DFT results

amorphous InGaZnO4 with 6.9 OH groups/nm², surface Zn atom (bonded to 4 O; 0.8 Å below the adsorbate-free surface's top heavy atom) beside intact adsorbed MgCp2, surface concentration Γ = 0.86 nm⁻² / HSE06 ΔSCF on r²SCAN+rVV10 geometries (remark: its lab check passed, but had no case like this; one small patch, and a learned potential made the glass; the surface is metastable, as it has a lower form; partly dissociated, with a bond stretched by over 18%; its calibration, in a metal, may not carry over; a bond of the surface opens) / zinc 2p3/2 ionisation energy referred to the adsorbate-free surface's vacuum level after calibration against a single measured line 1026.32 eV